First-principles data

When Ti2Pt4Zn3 (C2/m, #12) is calculated with r2SCAN meta-GGA, the field gradient Vzz (Ti) is 3.38 ×10²¹ V/m², the field gradient's asymmetry (Ti) is 0.04, the quadrupole coupling size (Ti) is 20.2 MHz and the highest NQR line (Ti) is 4.33 MHz. When La2Pd2Au (P4/mbm, #127) is calculated with r2SCAN meta-GGA, the states at the Fermi level per eV per atom of its element (La 5d) is 1.14, the states at the Fermi level per eV per atom of its element (La 4f) is 0.11, the states at the Fermi level per eV per atom of its element (Pd 4d) is 0.12 and the states at the Fermi level per eV per atom of its element (Au 5d) is 0.10. We ran r²SCAN+rVV10 on Y3BiAs (Pnma) and found that its quadrupole coupling size (As) is 51.7 MHz and its highest NQR line (As) is 26.0 MHz. We ran r2SCAN meta-GGA on BiMnIn2S6 (P21/m) and found that its mean field temperature is 149 K, its Curie Weiss temperature is -148 K and its magnon bandwidth is 23 meV. We ran r2SCAN meta-GGA on K2ReO3 (P6_3/mcm, #193) and found that its volume is 18 Å³ per atom. We ran r²SCAN+rVV10 on Cs2RbCu2Br6 (C2/m, #12) and found that its magnetic moment is 0.1 μB per atom. We ran r2SCAN meta-GGA on Sr2NiReO6 (I4/m, #87) and found that its mean spins with what they induce (Ni) is 1.98 μB and its mean spins with what they induce (Re) is 1 μB. We ran r2SCAN meta-GGA on Ti3NbFe2 (P4/mmm, #123) and found that its volume is 15 Å³ per atom. When C19H14N2 (P-1, #2) is calculated with r²SCAN+rVV10, the elastic constant (C24) is -2.4 GPa, the elastic constant (C25) is -0.5 GPa, the elastic constant (C26) is 0.2 GPa, the elastic constant (C34) is -1.3 GPa, the elastic constant (C35) is 2.4 GPa and the elastic constant (C36) is 1.1 GPa. When TiAs2O7 (P21/c) is calculated with r²SCAN shifted to the HSE06 gap, the refractive index at long wavelengths is 1.86, the electronic permittivity is 3.45, the refractive index at 589 nm is 1.90, the birefringence at long wavelengths is 0.043, the birefringence at 589 nm is 0.048 and the Abbe number is 28. We ran r2SCAN meta-GGA on SrCaSi (P4/nmm, #129) and found that its mean Bader charge (Sr) is 1.28 e, its mean Bader charge (Ca) is 1.36 e and its mean Bader charge (Si) is -2.64 e. When NaMo2O2(PO4)(P2O7) (P2_1/c, #14) is calculated with r²SCAN+U, the field gradient Vzz (Na) is 0.99 ×10²¹ V/m², the field gradient's asymmetry (Na) is 0.30, the quadrupole coupling size (Na) is 2.50 MHz and the highest NQR line (Na) is 1.27 MHz. We ran r2SCAN meta-GGA on Cr2TeSe2 (Immm, #71) and found that its electrons per atom (filled shells, Se 4p) is 4.6 and its band centre from the Fermi level (filled shells, Se 4p) is -3.38 eV. We ran r2SCAN meta-GGA on La4GeSi3 (Pmm2, #25) and found that its magnetisation is 0.001 T and its spin polarisation at Fermi level is 0.0 %. We ran r²SCAN+rVV10 on Ag3NbSe2S2 (Cmm2, #35) and found that its electron density of states mass is 2.2 m_e, its effective density of conduction states at 300 K is 8.4e+19 per cm³, its distance to the next conduction band is 0.31 eV, its hole mass is 0.84 m_e, its hole density of states mass is 1.0 m_e and its effective density of valence states at 300 K is 2.7e+19 per cm³. When Ca3Si4 (Immm) is calculated with r2SCAN meta-GGA, the reflectance (450 nm) is 37 %, the reflectance (550 nm) is 28 %, the reflectance (633 nm) is 25 % and the reflectance (650 nm) is 27 %. We ran HSE06 hybrid DFT on In2Ga4O9 (P-3c1) and found that its calculated band gap is 3.7 eV. We ran r2SCAN meta-GGA on Mn2NiRh5 (Pbam, #55) and found that its largest spin moment within a sphere is 3.68 μB and its best other order less best altermagnet is -26 meV per magnetic atom. We ran r²SCAN+U on Ra2Fe2O5 (P4/mmm, #123) and found that its electron mass (in the ab plane) is 0.94 m_e and its electron mass (along c) is 0.65 m_e. We ran r²SCAN+U+rVV10 on TlNiAsBr6 (P312) and found that its band centre from the valence band top (filled shells, As 4s) is -9.63 eV, its electrons per atom (filled shells, As 4p) is 2.4, its electrons per atom (filled shells, Br 4p) is 5.3 and its band centre from the valence band top (filled shells, Br 4p) is -2.15 eV. We ran HSE06 hybrid DFT on Na3Tl3CrO8 (R-3m) and found that its calculated least direct gap is 1.69 eV and its calculated band gap with spin-orbit coupling is 1.69 eV. When PuCm2O6 (P-3m1) is calculated with r²SCAN+U, the site moments (Pu) is 3.02 μB and the site moments (Cm) is 6.11 μB. We ran r²SCAN+rVV10 on Hg3NpSe2Cl6 (C2/m, #12) and found that its electron effective mass is 6.10 electron masses. We ran r2SCAN meta-GGA on ScHfNi4Ga2 (P-6m2, #187) and found that its interband ε2 (0.5 eV) is 66, its interband ε2 (0.75 eV) is 29, its interband ε2 (1 eV) is 24, its interband ε2 (1.25 eV) is 20, its interband ε2 (1.5 eV) is 21 and its interband ε2 (2 eV) is 12.